DFT-r2SCAN run on CuGa₁₂Y₄ (Im3̄m) finished: E_f = -0.54 eV per atom
DFT-HSE06 run on Ba₂KO₅U (Immm) finished: computed bandgap energy = 3.41 eV
DFT-r2SCAN run on GdNpO₅ (C2/c) finished: magnitude of the Gd spin magnetic moment with spin-orbit coupling = 6.82 μ_B
DFT-r2SCAN run on Ba5Pd2 (C2/c) finished: D(EF) = 0.64 per eV per atom